Computed values

Crystal; Space group; Functional; Remark; Result
NbN; I41md; PBEsol; doubtful: the gap is so narrow that the bands may be inverted; hole conductivity effective mass (directional harmonic mean) 0.835 m_e
CrSe; P63mc; r2SCAN; doubtful: it includes the strain energy of another functional's geometry; formation energy -0.5 eV/atom
ordered NbS1.5Se0.5; P3m1; SevenNet-0 (machine-learned potential); doubtful: it includes the strain energy of another functional's geometry; formation energy -0.9 eV/atom
LuAlTa2O8; P2; MACE-MPA-0 (machine-learned potential); without LO-TO splitting; highest-frequency Γ mode without LO–TO splitting 799 cm^-1